Calculated properties

| formula | space group | case | functional | remark | highest zone-center phonon [cm⁻¹] |
|---|---|---|---|---|---|
| PdAgO2 | C2/m | - | PBEsol | without LO-TO splitting | 633 |
| Ta2MoIr | P4/mmm, tetragonal | on the lattice of Ta2MoCo | PBEsol | doubtful: differences from other cells or methods may come from unequal k-meshes, smearings or other settings; without LO-TO splitting | 259 |